HSE06 on r2SCAN geometries predicts that an In atom (bonded to 5 O; 3.29 Å from the defect) at an O vacancy (charge +2; the missing O was bonded to 1 In, 2 Ga and 1 Zn; nearest metals Ga at 2.2 Å, Ga at 2.2 Å, In at 2.3 Å, Zn at 2.7 Å and In at 3.3 Å) in InGaZnO₄ with an amorphous structure (remark: such values missed their lab check, which had only other elements; a learned potential made the glass; the sign means little, as η is near 1) has a ¹¹⁵In quadrupole coupling C_Q (eQV_zz/h) of 71 MHz.